At the r2SCAN+rVV10, with independent particles level, Ba<sub>3</sub>Sn<sub>4</sub>Bi [I4/mcm] shows a k (film, λ = 193 nm) of 1.81, a film n at 193 nm of 0.89 and a thickness for OD 3 at 193 nm of 63 nm. According to r2SCAN, with independent particles, La<sub>2</sub>CuAu<sub>2</sub> [C2/m] has a k (film, λ = 193 nm) of 1.87 and a film n at 193 nm of 1.42.